Computed values

Compound, Space group, Case, Method, Result
ordered W0.5Mo0.5, Cmmm, -, PBE, lattice constant a 3.175 Å; lattice constant b 4.486 Å; lattice constant c 13.47 Å; density 14.54 g/cm³; mean distance to the nearest neighbour 2.743 Å; shortest distance from Mo to its first shell of neighbours 2.739 Å
ordered W0.5Mo0.5S2, -, "atomically thin sheet, in-plane uniaxial ε = +1.5%, ⊥ shortest lattice translation", PBEsol, lattice constant a 3.134 Å; lattice constant b 5.528 Å; mean distance to the nearest neighbour 2.395 Å; height between the outermost atoms 3.112 Å; shortest distance from W to its first shell of neighbours 2.397 Å; longest distance from W to its first shell of neighbours 2.403 Å